Simulation summary

## Au1 In1 Si1 Te4 [P222]
HSE06 hybrid DFT results
calculated band gap: 0.81 eV

## Ge3 Mg1 Te4 [R-3m]
r2SCAN+rVV10 results
magnetic moment per atom: 0.00 Bohr magnetons per atom

## Co3 Mn1 Y2 [R-3m]
r2SCAN meta-GGA results
formation energy: -0.09 eV/atom

## Au1 Ge2 Hf4 Ir9 Sb8 Zr6 [Cm]
DD-r2SCANH with spin-orbit coupling results
calculated band gap: 1.79 eV

## As2Te3 [Pnn2]
r2SCAN+rVV10 results
formation energy: 0.02 eV/atom
observed: As2Te3 (C2/m): formation enthalpy = -9 kcal/mol (298 K)

## TlInS2-III [P63/mmc]
r2SCAN meta-GGA results
shear modulus G: 25 GPa
modulus of elasticity: 65 GPa

## Ag1 Ca1 Cd1 O3 [P-1]
r2SCAN meta-GGA results
bulk elastic modulus: 110 GPa

## Ga1 In3 S4 [Pm], temperature: 300
Boltzmann equation in r2SCAN+rVV10 results
directionally averaged lattice thermal conductivity κ_L at room temperature from the r2SCAN phonon BTE: 5.37 W/mK
lowest directional κ_L at room temperature (r2SCAN+vdW): 3.08 W/mK
κ_L,max/κ_L,min (r2SCAN+vdW, 300 K): 2.4
r2SCAN+vdW average phonon linewidth-to-frequency ratio at room temperature: 1.6 %
Wigner coherence term as a fraction of the total lattice thermal conductivity at room temperature (r2SCAN, Boltzmann transport): 2.00 %

## Ca1 Ge2 N2 Sr2 [P2_1/m]
r2SCAN meta-GGA results
density ρ: 4.32 g/cm^3
energy above the convex hull of competing phases: 22 meV per atom
atomisation energy per atom: 4.12 eV/atom
D(E_F): 0.14 per eV per atom

## S5 Sb4 Te1 [Pmn2_1]
r2SCAN+D4, without spin-orbit coupling, over all directions results
electron band mass: 0.51 m0

## InGaSb2 [I-42d]
r2SCAN meta-GGA results
formation energy: -0.23 eV/atom

## Cd5 Mg3 Se16 [P1], temperature: 300
Boltzmann equation in PET-MAD, on a structure that the potential relaxed and DFT didn't results
directionally averaged lattice contribution to the thermal conductivity at room temperature (MLFF + BTE): 1.31 W/mK
maximum directional lattice thermal conductivity κ_lat at room temperature (BTE with MLIP force constants): 1.37 W/mK
phonon thermal conductivity κ_ph in the direction where it is lowest, from the Boltzmann equation with an ML potential at room temperature: 1.26 W/mK
lattice thermal conductivity anisotropy ratio κ_max/κ_min at room temperature (BTE, machine-learned potential): 1.09
directionally averaged lattice thermal conductivity κ_L of the isotopically pure crystal at room temperature from the phonon BTE with an ML potential: 1.31 W/mK
MLIP-BTE average phonon linewidth normalized by frequency at room temperature: 2.74 %